formula & symmetry & case & method & P-wave modulus (AMSET input) [GPa] \\
\hline
ordered Mg$_{2}$Ge$_{0.5}$Si$_{0.5}$ & No. 166 & temperature: 300, bands: hse06, carriers: electrons, doping: 19 & strained cells' stresses (r²SCAN+rVV10) & 125 \\